Simulation summary

Q: What does PBEsol give for a neutral Sc interstitial in ScPtGe [Pnma] (24-atom cell) (remark: doubtful: the cell, or its vacuum, may be too small for this result)?
A: The DOS near E_F (about ±0.4 eV) is 0.406 states/eV per atom.

Task: estimate the vdW-DF2 result for orthorhombic MoPd₇ [Fmmm].
Answer: DOS near E_F (about ±0.4 eV) 1.007 states/eV per atom

Task: estimate the r2SCAN result for a neutral molybdenum vacancy defect (VMo) in triclinic W₂MoN₃ [P1] (36-atom cell).
Answer: DOS near E_F (about ±0.4 eV) 0.444 states/eV per atom

Q: What does HSE06 give for monoclinic Ca₆Al₂O [C2/m]?
A: The DOS near E_F (about ±0.4 eV) is 0.541 states/eV per atom.

Task: estimate the HSE06 result for monoclinic RhNi₅Cu₆ [P2/m].
Answer: DOS near E_F (about ±0.4 eV) 0.273 states/eV per atom

Q: What does r²SCAN+SOC give for As substituting for Pt in PtCu3 [Pm-3m] (1 in 8)?
A: The DOS near E_F (about ±0.4 eV) is 0.339 states/eV per atom.

Task: estimate the r2SCAN result for Ni substituting for Co (next to 4 Al, 4 Co and 4 Ta) in TaNbCo3Al3 [P4mm] (1 in 12).
Answer: DOS near E_F (about ±0.4 eV) 0.617 states/eV per atom, spin polarization around the Fermi energy -8.78 %, total spin moment m_s of the cell 13.05 μ_B and maximum spin magnetic moment on a single atom 1.457 μ_B

Q: What does HSE06 give for monoclinic HfTaSb₂ [P2₁]?
A: The DOS near E_F (about ±0.4 eV) is 0.384 states/eV per atom, the Voigt–Reuss–Hill shear modulus is 68.61 GPa, the E_Hill is 177.0 GPa, the maximum phonon frequency at Γ (simulation cell) is 210.9 1/cm, the Voigt-Reuss-Hill Poisson ratio ν_VRH is 0.290 and the polycrystalline longitudinal sound velocity is 4.381 km s⁻¹.

Task: estimate the r2SCAN result for neutral antisite tungsten on the ruthenium sublattice (WRu) (next to 2 Mo, 8 Ru and 2 W) in hexagonal WMo₃Ru₁₂ [P6̄m2] (48-atom cell).
Answer: DOS near E_F (about ±0.4 eV) 0.925 states/eV per atom

Task: estimate the SCAN result for an arsenic-on-phosphorus substitution (AsP) (next to 3 Ir and 6 Mg) in hexagonal MgIrP [P6̄2m] (16.7% As).
Answer: DOS near E_F (about ±0.4 eV) 0.234 states/eV per atom

Task: estimate the PBEsol result for a tungsten-on-molybdenum substitution (WMo) in tetragonal MoRu₂Ni₂ [I4mm] (1 in 5).
Answer: DOS near E_F (about ±0.4 eV) 1.228 states/eV per atom

Task: estimate the AM05 result for cubic V₆SnGe [Pm3̄].
Answer: DOS near E_F (about ±0.4 eV) 1.340 states/eV per atom

Task: estimate the r²SCAN+rVV10 result for Ni substituting for Cu in Pt7Cu2 [P-31m] (1 in 6).
Answer: DOS near E_F (about ±0.4 eV) 0.995 states/eV per atom, spin polarization around the Fermi energy -4.77 % and maximum spin magnetic moment on a single atom 1.269 μ_B

Task: estimate the PBEsol result for a neutral niobium vacancy defect (VNb) in cubic ZrNbMn₄ [F4̄3m] (24-atom cell).
Answer: DOS near E_F (about ±0.4 eV) 1.365 states/eV per atom, spin polarization around the Fermi energy 14.47 %, total spin moment m_s of the cell 8.137 μ_B and maximum spin magnetic moment on a single atom 0.757 μ_B

Task: estimate the sX-LDA result for a cadmium-on-gold substitution (CdAu) (site 2 of 2) in hexagonal MgAu₆Ag [P6̄m2] (1 in 18) (remark: doubtful).
Answer: DOS near E_F (about ±0.4 eV) 0.254 states/eV per atom

Task: estimate the PBEsol result for rhombohedral Zr₂IrCo₃ [R3̄m].
Answer: DOS near E_F (about ±0.4 eV) 1.209 states/eV per atom